Computed values

* the aqueous cleavage of the Si-C bond of Si(OH)2F-CH3 (a cluster model of a low-k organosilicate) by HF, 3 further explicit waters, etchant at 1 mol/L, associative path: ωB97M-V/SMD//B3LYP-D4 (remark: this method missed its lab check) electronic energy of the entrance-channel complex relative to the separated-reactant asymptote -33.7 kJ/mol, electronic energy change from the isolated reactants to the first TS (silicon–fluorine bond formation and hydrogen transfer) -6.8 kJ/mol, Eel(adduct intermediate) − Eel(separated reactants) -28.6 kJ/mol, ΔEel(TS2, Si–C cleavage + 2 H transfers) vs. separated reactants 97.0 kJ/mol, electronic energy of the product complex relative to the isolated reactants -129.6 kJ/mol
* aqueous cleavage of the Si-Si bond of SiH-Si across the dimer of a nine-atom cage cut from Si(100) and capped with H (a cluster model of silicon) by F⁻, explicit solvation by 3 further H2O, 1 mol dm⁻³ etchant, by an associative mechanism: ωB97M-V/SMD//B3LYP-D4 (remark: this method missed its lab check) electronic energy of the entrance-channel complex relative to the separated-reactant asymptote -26.0 kJ/mol, Eel(TS1, Si-F formation) − Eel(separated reactants) 12.1 kJ/mol, electronic energy of formation of the first intermediate (adduct) from the isolated reactants -9.4 kJ/mol, relative electronic energy of the second intermediate (bond cleaved, new group at the center, separated reactants set to zero) -1.9 kJ/mol, electronic energy of the third intermediate relative to the separated reactants (with the bond broken and a new group on the center) -1.0 kJ/mol, electronic energy of TS4 (H transfer) relative to the separated reactants 26.3 kJ/mol
* Si–N bond cleavage in SiH(OH)2-NHSiH3 (silicon nitride cluster model) via acid hydrolysis with aqueous H3O⁺, explicit solvation by 3 further H2O, 1 mol dm⁻³ etchant, by an associative mechanism: ωB97M-V/SMD//B3LYP-D4 (remark: this method missed its lab check) electronic energy of the entrance-channel complex relative to the separated-reactant asymptote -48.1 kJ/mol, Eel(adduct intermediate) − Eel(separated reactants) -61.5 kJ/mol, relative electronic energy of transition state 2 (Si-N scission and H transfer, separated reactants as zero) -27.7 kJ/mol, electronic energy of the product complex relative to the isolated reactants -103.4 kJ/mol
* reaction of Si(SiH3)F2-SiH3 with H2O2/HF in water (Si-Si bond oxidation, silicon cluster model), stepwise oxidation mechanism, with 3 additional explicit waters, etchant as a preformed complex at 1 M: ωB97M-V/SMD//B3LYP-D4 (remark: this method missed its lab check) electronic energy of the entrance-channel complex relative to the separated-reactant asymptote -24.6 kJ/mol, electronic energy change from the isolated reactants to the first TS (silicon–oxygen bond formation and hydrogen transfer) -11.6 kJ/mol, Eel(adduct intermediate) − Eel(separated reactants) -17.3 kJ/mol, electronic energy of the second transition state relative to the separated reactants (Si-O forms, Si-Si breaks, O-O breaks and H transfer) 13.7 kJ/mol, electronic energy of the product complex relative to the isolated reactants -608.4 kJ/mol
* the aqueous cleavage of the Si-H bond of Si(SiH3)(SnH3)(OH)-H (a cluster model of SiGeSn) by HF, 3 further explicit waters, etchant at 1 mol/L, associative path: ωB97M-V/SMD//B3LYP-D4 (remark: this method missed its lab check) electronic energy of the entrance-channel complex relative to the separated-reactant asymptote -34.5 kJ/mol, electronic energy of the first transition state (Si–F bond formation with 2 hydrogen transfers) with respect to the isolated reactants 0.4 kJ/mol, Eel(adduct intermediate) − Eel(separated reactants) -18.3 kJ/mol, relative electronic energy of TS2 (Si–H scission with H transfer, separated reactants = 0) 20.1 kJ/mol, electronic energy of the product complex relative to the isolated reactants -102.2 kJ/mol
* HF2⁻-mediated Zr–O bond scission in the ZrO2 model cluster Zr(OH)2F-OZr(OH)3 in water, explicit solvation by 3 further H2O, 1 mol dm⁻³ etchant, mechanism in which the metal first coordinates the new ligand: ωB97M-V/SMD//B3LYP-D4 (remark: this method missed its lab check; includes the metal's uptake of water; the metal may hold too few waters; forms with a further bridge, which can be much lower, were left out) electronic energy of the entrance-channel complex relative to the separated-reactant asymptote -150.5 kJ/mol, Eel(TS1, Zr-F formation) − Eel(separated reactants) -137.1 kJ/mol, ΔEel(INT1, bond intact, new non-aqua ligand on the metal) vs. separated reactants -218.1 kJ/mol, TS2 electronic energy referenced to the free reactants (Zr-F bond-forming step) -176.8 kJ/mol, electronic energy, with respect to the isolated reactants, of the second intermediate with the bond unbroken and a new group other than H2O bound to the metal centre -245.0 kJ/mol, electronic energy of the third saddle point (Zr-O breaking) relative to the separated-reactant limit -188.0 kJ/mol
* cleavage of the Ga–N bond by HF in water for the Ga(OH)2(H2O)-NH2 cluster model of GaN, explicit solvation by 3 further H2O, 1 mol dm⁻³ etchant, mechanism in which the metal first coordinates the new ligand: ωB97M-V/SMD//B3LYP-D4 (remark: this method missed its lab check; includes the metal's uptake of water; the metal may hold too few waters) electronic energy of the entrance-channel complex relative to the separated-reactant asymptote -47.4 kJ/mol, electronic energy of the first transition state (Ga–F bond formation with 3 hydrogen transfers) with respect to the isolated reactants -37.7 kJ/mol, electronic energy of the uncleaved intermediate with a new non-water group attached to the metal, relative to the sum of the isolated reactant energies -75.0 kJ/mol, electronic energy ΔE of the second TS (rupture of the Ga–N bond) measured from the separated reactants -29.2 kJ/mol, electronic energy of the product complex relative to the isolated reactants -79.0 kJ/mol
* the aqueous cleavage of the Si-Ge bond of Si(GeH3)(OH)2-GeH3 (a cluster model of SiGe) by NH3, 3 further explicit waters, etchant at 1 mol/L, associative path: ωB97M-V/SMD//B3LYP-D4 (remark: this method missed its lab check) electronic energy of the entrance-channel complex relative to the separated-reactant asymptote -49.1 kJ/mol, Eel(TS1, Si-N formation) − Eel(separated reactants) -25.1 kJ/mol, electronic energy of formation of the first intermediate (adduct) from the isolated reactants -28.3 kJ/mol, relative electronic energy of the second intermediate (bond cleaved, new group at the center, separated reactants set to zero) -1.9 kJ/mol, electronic energy of TS3 (H transfer) relative to the separated reactants 15.7 kJ/mol, electronic energy of the product complex relative to the isolated reactants -94.2 kJ/mol
* aqueous cleavage of the Sn-O bond of Sn(OH)3-OGa(OH)2(H2O) (a cluster model of an oxide of In, Ga, Zn or Sn, such as IGZO or ITO) by oxalic acid, explicit solvation by 3 further H2O, 1 mol dm⁻³ etchant, mechanism in which the metal first coordinates the new ligand: ωB97M-V/SMD//B3LYP-D4 (remark: this method missed its lab check; includes the metal's uptake of water; the metal may hold too few waters; forms with a further bridge, which can be much lower, were left out) electronic energy of the entrance-channel complex relative to the separated-reactant asymptote -112.4 kJ/mol, Eel(TS1, Sn-O formation) − Eel(separated reactants) -113.7 kJ/mol, ΔEel(INT1, bond intact, new non-aqua ligand on the metal) vs. separated reactants -166.9 kJ/mol, TS2 electronic energy referenced to the free reactants (Sn-O bond-forming step) -105.9 kJ/mol, electronic energy, with respect to the isolated reactants, of the second intermediate with the bond unbroken and a new group other than H2O bound to the metal centre -195.6 kJ/mol, electronic energy of the third saddle point (Sn-O breaking) relative to the separated-reactant limit -141.8 kJ/mol
* wet chemical oxidation of the Si-Ge bond in SiGe (cluster model Si(GeH3)2(OH)-GeH3) by aqueous H2O2, 3 additional explicit water molecules, 1 M etchant, stepwise oxidation: ωB97M-V/SMD//B3LYP-D4 (remark: this method missed its lab check) electronic energy of the entrance-channel complex relative to the separated-reactant asymptote -37.7 kJ/mol, electronic energy change from the isolated reactants to the first TS (silicon–oxygen bond formation and hydrogen transfer) 20.8 kJ/mol, electronic energy of formation of the first intermediate (adduct) from the isolated reactants 18.7 kJ/mol, electronic energy ΔE of the second TS (transfer of H) measured from the separated reactants 34.2 kJ/mol, ΔE_elec of INT2 (adduct) vs. separated reactants 16.4 kJ/mol, electronic energy of the third transition state relative to the separated reactants (Ge-O forms, Si-Ge breaks, O-O breaks and 3 H transfers) 38.7 kJ/mol
* the aqueous oxidation of the Si-H bond of Si(SiH3)(OH)2-H (a cluster model of silicon) by H2O2, 3 further explicit waters, etchant at 1 mol/L, multistep oxidation: ωB97M-V/SMD//B3LYP-D4 (remark: this method missed its lab check) electronic energy of the entrance-channel complex relative to the separated-reactant asymptote -42.3 kJ/mol, electronic energy change from the isolated reactants to the first TS (silicon–oxygen bond formation and hydrogen transfer) 12.6 kJ/mol, Eel(adduct intermediate) − Eel(separated reactants) 11.4 kJ/mol, electronic energy of the second transition state relative to the separated reactants (H-O forms, Si-H breaks, O-O breaks and H transfer) 62.0 kJ/mol, electronic energy of the product complex relative to the isolated reactants -497.7 kJ/mol
* the aqueous cleavage of the Si-O bond of Si(CH3)3-OSi(OH)3 (a cluster model of a silylated oxide or low-k film) by OH⁻, 3 further explicit waters, etchant at 1 mol/L, associative path: ωB97M-V/SMD//B3LYP-D4 (remark: this method missed its lab check) electronic energy of the entrance-channel complex relative to the separated-reactant asymptote -89.5 kJ/mol, Eel(TS1, Si-O formation) − Eel(separated reactants) -3.6 kJ/mol, Eel(adduct intermediate) − Eel(separated reactants) -16.9 kJ/mol, electronic energy ΔE of the second TS (rupture of the Si–O bond) measured from the separated reactants -14.6 kJ/mol, electronic energy of the product complex relative to the isolated reactants -74.5 kJ/mol
* aqueous cleavage of the Si-Si bond of SiH-Si at a corner of a ten-atom cage cut from silicon and capped with H, as on a (111) face (a cluster model of silicon) by water, neat H₂O, associative path, 3 added explicit H₂O: ωB97M-V/SMD//B3LYP-D4 (remark: this method missed its lab check) electronic energy of the entrance-channel complex relative to the separated-reactant asymptote -21.9 kJ/mol, electronic energy of the first transition state (Si–O bond formation with 2 hydrogen transfers) with respect to the isolated reactants 69.2 kJ/mol, electronic energy of formation of the first intermediate (adduct) from the isolated reactants 67.8 kJ/mol, ΔEel(TS2, Si–Si cleavage) vs. separated reactants 95.6 kJ/mol, relative electronic energy of the second intermediate (bond cleaved, new group at the center, separated reactants set to zero) 89.4 kJ/mol, electronic energy change from the separate reactants to transition state 3 (2 hydrogen transfers) 101.0 kJ/mol
* the aqueous oxidation of the Si-Si bond of Si(SiH3)(NH2)(OH)-SiH3 (a cluster model of silicon with nitrogen) by H2O2, 3 further explicit waters, etchant at 1 mol/L, multistep oxidation: ωB97M-V/SMD//B3LYP-D4 (remark: this method missed its lab check) electronic energy of the entrance-channel complex relative to the separated-reactant asymptote -31.7 kJ/mol, electronic energy of the first transition state (Si–O bond formation with 4 hydrogen transfers) with respect to the isolated reactants 10.2 kJ/mol, Eel(adduct intermediate) − Eel(separated reactants) -76.8 kJ/mol, electronic energy of the second transition state relative to the separated reactants (Si-O forms, Si-Si breaks, O-O breaks and H transfer) -12.8 kJ/mol, electronic energy of the product complex relative to the isolated reactants -615.1 kJ/mol
* breaking of the Hf-O bond in a cluster model of HfO2, Hf(OH)3-OHf(OH)3, on reaction with F⁻ in the aqueous phase, explicit solvation by 3 further H2O, 1 mol dm⁻³ etchant, mechanism in which the metal first coordinates the new ligand: ωB97M-V/SMD//B3LYP-D4 (remark: this method missed its lab check; includes the metal's uptake of water; the metal may hold too few waters; forms with a further bridge, which can be much lower, were left out) electronic energy of the entrance-channel complex relative to the separated-reactant asymptote -131.5 kJ/mol, Eel(TS1, Hf-F formation) − Eel(separated reactants) -100.6 kJ/mol, electronic energy of the uncleaved intermediate with a new non-water group attached to the metal, relative to the sum of the isolated reactant energies -192.1 kJ/mol, electronic energy ΔE of the second TS (rupture of the Hf–O bond) measured from the separated reactants -139.3 kJ/mol, electronic energy of the product complex relative to the isolated reactants -142.7 kJ/mol
* aqueous-phase Si–N bond breaking by HF in silicon nitride modeled by the Si(NH2)3-NHSiF3 cluster, explicit solvation by 3 further H2O, 1 mol dm⁻³ etchant, by an associative mechanism: ωB97M-V/SMD//B3LYP-D4 (remark: this method missed its lab check) electronic energy of the entrance-channel complex relative to the separated-reactant asymptote -54.8 kJ/mol, Eel(TS1, Si-F formation) − Eel(separated reactants) -40.7 kJ/mol, electronic energy of formation of the first intermediate (adduct) from the isolated reactants -123.5 kJ/mol, electronic energy ΔE of the second TS (transfer of 2 H) measured from the separated reactants -78.9 kJ/mol, ΔE_elec of INT2 (adduct) vs. separated reactants -86.7 kJ/mol, electronic energy of the third transition state relative to the separated reactants (Si-O forms and H transfer) -43.7 kJ/mol
* BF2-OSi(OH)3 + HF + H3O⁺ reaction in water (B-O cleavage, borosilicate glass cluster model), associative reaction path, 1 M etchant as a preformed complex, 3 added explicit waters: ωB97M-V/SMD//B3LYP-D4 (remark: this method missed its lab check) electronic energy of the entrance-channel complex relative to the separated-reactant asymptote -46.2 kJ/mol, electronic energy change from the isolated reactants to the first TS (boron–fluorine bond formation and hydrogen transfer) -46.9 kJ/mol, electronic energy of formation of the first intermediate (adduct) from the isolated reactants -108.4 kJ/mol, electronic energy ΔE of the second TS (transfer of H) measured from the separated reactants -90.3 kJ/mol, ΔE_elec of INT2 (adduct) vs. separated reactants -102.5 kJ/mol, electronic energy of the product complex relative to the isolated reactants -106.8 kJ/mol
* Si–O bond-breaking reaction of the SiO2 model cluster SiF3-OSiH3 with HF and AcOH in water, associative reaction path, 1 M etchant as a preformed complex, 3 added explicit waters: ωB97M-V/SMD//B3LYP-D4 (remark: this method missed its lab check) electronic energy of the entrance-channel complex relative to the separated-reactant asymptote -36.6 kJ/mol, electronic energy change from the isolated reactants to the first TS (silicon–fluorine bond formation and hydrogen transfer) -32.3 kJ/mol, electronic energy of formation of the first intermediate (adduct) from the isolated reactants -74.8 kJ/mol, electronic energy of the second transition state relative to the separated reactants (Si-O forms and 2 H transfers) -43.4 kJ/mol, ΔE_elec of INT2 (adduct) vs. separated reactants -86.2 kJ/mol, electronic energy of the third saddle point (Si-O breaking) relative to the separated-reactant limit -50.5 kJ/mol
* the aqueous cleavage of the Si-N bond of Si(NH2)-NH at a corner of the cage Si4(NH)6, whose other corners bear H (a cluster model of silicon nitride) by OH⁻, 3 further explicit waters, etchant at 1 mol/L, associative path: ωB97M-V/SMD//B3LYP-D4 (remark: this method missed its lab check) electronic energy of the entrance-channel complex relative to the separated-reactant asymptote -51.8 kJ/mol, Eel(TS1, Si-O formation) − Eel(separated reactants) -25.9 kJ/mol, Eel(adduct intermediate) − Eel(separated reactants) -59.4 kJ/mol, relative electronic energy of transition state 2 (Si-N scission and H transfer, separated reactants as zero) -37.4 kJ/mol, electronic energy of the product complex relative to the isolated reactants -155.9 kJ/mol
* wet-etch reaction in which aqueous HF2⁻ breaks the Si-Si bond of silicon modeled as a Si(OH)3-SiH3 cluster, no further explicit waters, etchant at 1 mol/L, associative path: ωB97M-V/SMD//B3LYP-D4 (remark: this method missed its lab check; with so few waters the separated reactants lie too high, so the etchant seems too reactive) electronic energy of the entrance-channel complex relative to the separated-reactant asymptote -46.8 kJ/mol, Eel(TS1, Si-F formation) − Eel(separated reactants) -24.1 kJ/mol, Eel(adduct intermediate) − Eel(separated reactants) -40.8 kJ/mol, electronic energy of the second transition state relative to the separated reactants (Si-Si breaks and 2 H transfers) -2.6 kJ/mol, electronic energy of the product complex relative to the isolated reactants -138.5 kJ/mol
* aqueous cleavage of the Ge-Ge bond of GeH2(GeH3)-GeH3 (a cluster model of germanium) by HF with acetic acid, direct reaction with 1 M pre-associated etchant without forming an adduct, 3 extra explicit solvent waters: ωB97M-V/SMD//B3LYP-D4 (remark: this method missed its lab check) electronic energy of the entrance-channel complex relative to the separated-reactant asymptote -27.7 kJ/mol, electronic energy of the transition state relative to the separated reactants (Ge-F forms, Ge-Ge breaks and 2 H transfers) 112.4 kJ/mol, electronic energy of the product complex relative to the isolated reactants -17.3 kJ/mol
* Si-O acid hydrolysis step in PSG wet etching by aqueous H3O⁺ (cluster model Si(OH)3-OPO(OH)2), explicit solvation by 3 further H2O, 1 mol dm⁻³ etchant, by an associative mechanism: ωB97M-V/SMD//B3LYP-D4 (remark: this method missed its lab check; probably too high, as the hydronium must stay beside the bond) electronic energy of the entrance-channel complex relative to the separated-reactant asymptote -65.7 kJ/mol, Eel(TS1, Si-O formation) − Eel(separated reactants) -42.1 kJ/mol, electronic energy of formation of the first intermediate (adduct) from the isolated reactants -48.2 kJ/mol, electronic energy ΔE of the second TS (transfer of H) measured from the separated reactants -20.6 kJ/mol, ΔE_elec of INT2 (adduct) vs. separated reactants -20.2 kJ/mol, electronic energy of the third saddle point (Si-O breaking) relative to the separated-reactant limit -19.4 kJ/mol
* the aqueous oxidation of the Si-Ge bond of SiH2(GeH3)-GeH3 (a cluster model of SiGe) by peracetic acid with HF, 3 further explicit waters, etchant at 1 mol/L, its parts already together, one-step oxidation: ωB97M-V/SMD//B3LYP-D4 (remark: this method missed its lab check) electronic energy of the entrance-channel complex relative to the separated-reactant asymptote -28.5 kJ/mol, electronic energy of the transition state relative to the separated reactants (Si-O forms, Ge-O forms, Si-Ge breaks, O-O breaks and 2 H transfers) 66.6 kJ/mol, electronic energy of the product complex relative to the isolated reactants -464.3 kJ/mol
* the aqueous oxidation of the Si-Si bond of SiH(OH)-Si on an edge of a ten-atom cage cut from silicon and capped with H, as on a (100) face (a cluster model of silicon) by H2O2, 3 further explicit waters, etchant at 1 mol/L, multistep oxidation: ωB97M-V/SMD//B3LYP-D4 (remark: this method missed its lab check) electronic energy of the entrance-channel complex relative to the separated-reactant asymptote -37.8 kJ/mol, electronic energy change from the isolated reactants to the first TS (silicon–oxygen bond formation and hydrogen transfer) 10.7 kJ/mol, electronic energy of formation of the first intermediate (adduct) from the isolated reactants 7.9 kJ/mol, electronic energy ΔE of the second TS (transfer of H) measured from the separated reactants 21.1 kJ/mol, ΔE_elec of INT2 (adduct) vs. separated reactants 14.7 kJ/mol, electronic energy of the third transition state relative to the separated reactants (Si-O forms, Si-Si breaks, O-O breaks and 3 H transfers) 29.2 kJ/mol